* 1,3-dimethylimidazol-2-ylidene adsorbed on amorphous SiO2 with 4.1 OH per nm², coverage 0.69 per nm², reacted: C5H9N2 (with H from the surface, unbound): ωB97M-V//r²SCAN+rVV10 (remark: the same calculation in r2SCAN+rVV10 missed its lab check; one small patch, and a learned potential made the glass; the surface is metastable, as it has a lower form; other products may be lower) E_ads for reactive adsorption from the gas phase (negative if exothermic) -2.14 eV
* C (carbon) (space group Fd3̄m, No. 227), substitutional fluorine, +1 charge state, 1 × 10²⁰ defects per cm³, at 300 K within the relaxation time approximation, excluding scattering by free carriers: r²SCAN + T-matrix and Boltzmann transport (remark: this method missed its lab check on dopants that give free carriers) frequency below which phonons contribute 50% of κL 5.4 THz, phonon mean free path Λ corresponding to a normalized cumulative thermal conductivity of 50% 1100 nm
* single gas-phase pair of neutral C and Rb atoms, lowest-energy electronic solution found, vs. two non-interacting atoms: scalar-relativistic Hartree-Fock (remark: not checked against measurements) interaction energy ΔE_int at 0.9 Å 75.84 eV, interaction energy ΔE_int at 1 Å 47.99 eV, interaction energy ΔE_int at 1.1 Å 30.87 eV, interaction energy ΔE_int at 1.2 Å 20.41 eV, interaction energy ΔE_int at 1.3 Å 14.00 eV, interaction energy ΔE_int at 1.4 Å 10.00 eV
* a-In–Ga–Zn–O with cation ratio In:Ga:Zn = 2:1:1, O atom (bonded to 3 In and 1 Zn; 2.50 Å from the defect) at interstitial H (charge -1; as H on metal; nearest metals In at 1.8 Å, Zn at 2.0 Å, In at 2.8 Å, In at 2.9 Å and Ga at 2.9 Å): LAK on r²SCAN geometries (remark: such values missed their lab check; a learned potential made the glass; usually not the lowest form at this charge) C_Q(¹⁷O) -2.48 MHz
* B2 CaTl: PBEsol + Boltzmann transport with electron-phonon scattering (remark: the same calculation in r2SCAN missed its lab check on Hall coefficients for a constant mean free path) normal Hall coefficient at 295 K (low field, negative for n-type conduction) 0.829 ×10⁻¹⁰ m³/C, lattice-scattering-limited Hall mobility at 295 K 5.6 cm²/Vs
* WSi₂ (tungsten disilicide) (space group I4/mmm, No. 139), substitutional boron impurity at the silicon site: DFT (PBEsol) (remark: not checked against measurements) defect formation energy relative to the lowest-energy B site at the W-rich limit where a native defect becomes spontaneous 0.00 eV, defect formation energy relative to the lowest-energy B site at the Si-rich limit where a native defect becomes spontaneous 0.10 eV, relative formation energy of B (most stable site = 0) at chemical potentials midway between the two limits 0.00 eV
* amorphous form of InGaZnO₄, In atom (bonded to 5 O; 3.86 Å from the defect) at interstitial H (charge -1; as H on metal; nearest metals Zn at 1.7 Å, In at 1.9 Å, Zn at 2.7 Å, In at 2.9 Å and Ga at 3.3 Å): r2SCAN meta-GGA (remark: such values missed their lab check, which had only other elements; a learned potential made the glass; usually not the lowest form at this charge; includes a lasting rearrangement of the glass) indium-115 quadrupolar coupling C_Q -97 MHz, asymmetry ηQ of the quadrupole coupling tensor 0.24
* amorphous ZrO2 between TiN(001) electrodes with 5.2 more O per nm², model's 4 N atoms bonded to five Ti and one Zr in the electrode in a stack: PBEsol on r²SCAN geometries (remark: atoms' shifts narrowly missed their lab check; one small model of the interface) mean initial-state N 1s binding energy shift relative to the electrode-interior average -0.47 eV, lowest N 1s binding energy shift without final-state screening, with zero at the mean line in the electrode interior -0.49 eV, maximum initial-state N 1s binding energy minus the mean value inside the electrode -0.45 eV
* acid dissociation [ZnCl₃(H₂O)]⁻ ⇌ [ZnCl₃(OH)]²⁻ + H⁺ in aqueous solution: ωB97M-V/SMD//B3LYP-D4 with 12 explicit outer waters (remark: this method missed its lab check; the method's mean absolute error on like measurements is 1.6 log units) −log Ka at 25 °C 8.7, standard reaction Gibbs energy at 25 °C 49.5 kJ mol⁻¹
* CHCHCHC adsorbed on the Si-terminated Mo₃Si(110) surface: rev-vdW-DF2 q_Bader(ads) -2.12 e, work function change upon adsorption at one adsorbate per 1.35 nm² -0.27 eV, upper end of the adsorbate's harmonic vibrational spectrum 3030 1/cm
* Pt (platinum) (space group Fm3̄m, No. 225), substitutional Pb on the Pt site at the (111) intrinsic stacking fault: r2SCAN meta-GGA Bader charge on Pb at the site closest to the fault plane 0.94 e, d_min(Pb–X) at the site nearest the fault plane, X = any neighboring atom 2.829 Å, lead Bader net charge away from the fault (bulk-like site) 0.97 e, Pb nearest-neighbour distance far from the fault plane 2.819 Å, ΔV_rel at a site remote from the fault plane 6.8 Å^3
* amorphous HfO2 with 6.7 OH per nm², reaction O-H* + Hf(MeCp)2Me(OMe) → O-Hf(MeCp)2Me* + MeOH (Hf(MeCp)2Me(OMe) = methoxo(methyl)bis(methylcyclopentadienyl)hafnium) at a full inhibitor layer of butylphosphonic acid (bound by BuPO3H2 + OH* → PC4H10O3* + H2O; 3.3 per nm²), less one molecule per cell,, 1.19 nm² cell, gas at 10 Pa: transition-state theory on optB88-vdW//r²SCAN+rVV10 (remark: not checked against measurements; from a constrained structure, not a true saddle; one patch of a glass that a learned potential made; with estimated vibrations) log10(k/s⁻¹) from the adsorbed state at 250 °C 1.5